Computed values

1. Ti3Co3Ge2Si (P-62m), -3% biaxial strain in the (0001) plane: PBEsol lattice strain Δd/d0 of the (0001) planes 3.033 %